Computed values

PBEsol on HSE06 geometries gives a vanadium interstitial defect in diamond-cubic Ge (at the measured lattice, charge +2, spin 3/2, about Td symmetry, nucleus: Ge with 4 Ge at 2.44 to 2.45 Å, 6.19 Å from the atom with the most spin, mean of 12 alike) (remark: the isotropic part lacks core polarization) an isotropic ⁷³Ge hyperfine constant of -1.07 MHz and a b(⁷³Ge) (hyperfine tensor with A∥ = a + 2b) of -0.04 MHz.